Compound; Space group; System; Theory; Lattice part of the thermal conductivity parallel to c at 300 K (Boltzmann transport theory, HSE06 hybrid DFT) [W/(m K)]
CdAu₂SnS₄; Pmma; temperature: 300; HSE; 2.30